Simulation summary

Crystal & Symmetry & Theory & States at the Fermi level per eV per atom of its element (Sr 4d) & States at the Fermi level per eV per atom of its element (In 5s) & States at the Fermi level per eV per atom of its element (In 5p) & States at the Fermi level per eV per atom of its element (Al 3p) \\
\hline
Al2In2Sr3 & Immm & DFT (r2SCAN) & 0.50 & 0.010 & 0.71 & 0.60 \\